Calculated properties

SnAu₂Ag₃ (space group #155), start: r²SCAN | G₀W₀@r2SCAN | quasiparticle weight Z at the Fermi level by G0W0 from r2SCAN 0.78 | narrowing of the bands at the Fermi level by G0W0 from r2SCAN -2 % | occupied bandwidth by G0W0 from r2SCAN 7.43 eV
Li3Sn4Se8 (space group R-3m), start: r²SCAN | G₀W₀@r2SCAN | quasiparticle weight Z at the Fermi level by G0W0 from r2SCAN 0.676 | narrowing of the bands at the Fermi level by G0W0 from r2SCAN -6 % | occupied bandwidth by G0W0 from r2SCAN 5.85 eV
Nb₄H₃Se₂S₆ (space group #194), start: r²SCAN | G₀W₀@r2SCAN | quasiparticle weight Z at the Fermi level by G0W0 from r2SCAN 0.694 | narrowing of the bands at the Fermi level by G0W0 from r2SCAN -17 % | occupied bandwidth by G0W0 from r2SCAN 5.81 eV
Al₃AgY₂ (space group #166), start: r²SCAN | G₀W₀@r2SCAN | quasiparticle weight Z at the Fermi level by G0W0 from r2SCAN 0.71 | narrowing of the bands at the Fermi level by G0W0 from r2SCAN 2 % | occupied bandwidth by G0W0 from r2SCAN 9.01 eV
La3Bi2Te (space group Immm), start: r²SCAN | G₀W₀@r2SCAN | quasiparticle weight Z at the Fermi level by G0W0 from r2SCAN 0.67 | narrowing of the bands at the Fermi level by G0W0 from r2SCAN -72 % | occupied bandwidth by G0W0 from r2SCAN 5.04 eV
Ti3ON (space group R3c), start: r²SCAN | G₀W₀@r2SCAN | quasiparticle weight Z at the Fermi level by G0W0 from r2SCAN 0.66 | narrowing of the bands at the Fermi level by G0W0 from r2SCAN 0.00 % | occupied bandwidth by G0W0 from r2SCAN 3.24 eV
rock-salt TiN (space group Fm-3m), start: r²SCAN | G₀W₀@r2SCAN | quasiparticle weight Z at the Fermi level by G0W0 from r2SCAN 0.66 | narrowing of the bands at the Fermi level by G0W0 from r2SCAN 2 % | occupied bandwidth by G0W0 from r2SCAN 8.57 eV
NbZrSrBaO₆ (space group #99), start: r²SCAN | G₀W₀@r2SCAN | quasiparticle weight Z at the Fermi level by G0W0 from r2SCAN 0.594 | narrowing of the bands at the Fermi level by G0W0 from r2SCAN 5 % | occupied bandwidth by G0W0 from r2SCAN 1.28 eV
Ca₄S₃ (space group #220), start: r²SCAN | G₀W₀@r2SCAN | quasiparticle weight Z at the Fermi level by G0W0 from r2SCAN 0.631 | narrowing of the bands at the Fermi level by G0W0 from r2SCAN 1 % | occupied bandwidth by G0W0 from r2SCAN 0.68 eV
BeRuMo (space group #46), start: r²SCAN | G₀W₀@r2SCAN | quasiparticle weight Z at the Fermi level by G0W0 from r2SCAN 0.71 | narrowing of the bands at the Fermi level by G0W0 from r2SCAN 2 % | occupied bandwidth by G0W0 from r2SCAN 8.67 eV
full-Heusler AlCrCo₂, start: r²SCAN | G₀W₀@r2SCAN | quasiparticle weight Z at the Fermi level by G0W0 from r2SCAN 0.60 | narrowing of the bands at the Fermi level by G0W0 from r2SCAN 6 % | occupied bandwidth by G0W0 from r2SCAN 10.46 eV
half-Heusler SnCuMg, start: r²SCAN | G₀W₀@r2SCAN | quasiparticle weight Z at the Fermi level by G0W0 from r2SCAN 0.73 | narrowing of the bands at the Fermi level by G0W0 from r2SCAN 1 % | occupied bandwidth by G0W0 from r2SCAN 5.58 eV
Ta₂ZrN (space group #139), start: r²SCAN | G₀W₀@r2SCAN | quasiparticle weight Z at the Fermi level by G0W0 from r2SCAN 0.72 | narrowing of the bands at the Fermi level by G0W0 from r2SCAN 2 % | occupied bandwidth by G0W0 from r2SCAN 6.93 eV
Cu₂MgLa (space group #194), start: r²SCAN | G₀W₀@r2SCAN | quasiparticle weight Z at the Fermi level by G0W0 from r2SCAN 0.70 | narrowing of the bands at the Fermi level by G0W0 from r2SCAN -2 % | occupied bandwidth by G0W0 from r2SCAN 6.81 eV
BaBiO3 (space group Pm-3m), start: r²SCAN | G₀W₀@r2SCAN | quasiparticle weight Z at the Fermi level by G0W0 from r2SCAN 0.67 | narrowing of the bands at the Fermi level by G0W0 from r2SCAN -7 % | occupied bandwidth by G0W0 from r2SCAN 14.38 eV